Q: What does r²SCAN give for the (230) surface of Be3ZnTe4 (Pmn21)?
A: The VBM depth below vacuum is 5.5 eV.

When the (110) surface of GaAs (F-43m) is measured, the ionisation energy is 5.56 eV (single crystal, (110) face, cleaved surface, photoelectric yield).
Task: estimate the r²SCAN result for the (110) surface of GaAs.
Answer: VBM depth below vacuum 5.2 eV

Q: What does r²SCAN give for the (010) surface of Nb2CaO4 (Pbcm)?
A: The VBM depth below vacuum is 2.2 eV.

Task: estimate the r²SCAN result for the (001) surface of PtMgO3 (C2/m).
Answer: VBM depth below vacuum 4.3 eV

Task: estimate the r²SCAN result for the (100) surface of Bi3S4Br (C2/m).
Answer: VBM depth below vacuum 6.0 eV

Q: What does r2SCAN+rVV10 give for the (10-11) surface of Cd2MgAs2 (P-3m1)?
A: The VBM depth below vacuum is 4.4 eV.

Task: estimate the r2SCAN+rVV10 result for the (001) surface of TcF4 (I4/mmm).
Answer: VBM depth below vacuum 8.9 eV

Task: estimate the r²SCAN result for the (211) surface of Ni2CrWO8 (Pmma).
Answer: VBM depth below vacuum 7.3 eV

Q: What does r²SCAN give for the (110) surface of Gd2Si2O7 (Fd-3m)?
A: The VBM depth below vacuum is 5.3 eV.

Q: What does r²SCAN give for the (110) surface of Al2SiSe (I-42d)?
A: The VBM depth below vacuum is 5.3 eV.

Q: What does r2SCAN+rVV10 give for the (101) surface of RuLa3ON4 (P4/mbm)?
A: The VBM depth below vacuum is 2.1 eV.

Q: What does r2SCAN+rVV10 give for the (10-14) surface of KPrS2 (R-3m) (remark: 4f levels left out)?
A: The VBM depth below vacuum is 4.9 eV.

Q: What does r²SCAN give for the (230) surface of Zn4Te3S (Pmc21)?
A: The VBM depth below vacuum is 5.7 eV.

Task: estimate the r²SCAN result for the (001) surface of CuNb3O8 (P21/c).
Answer: VBM depth below vacuum 6.6 eV

Task: estimate the r²SCAN result for the (111) surface of AgGeSbS3 (P21/c).
Answer: VBM depth below vacuum 5.3 eV

Q: What does r²SCAN give for the (110) surface of LaSiP3 (Pna21)?
A: The VBM depth below vacuum is 4.3 eV.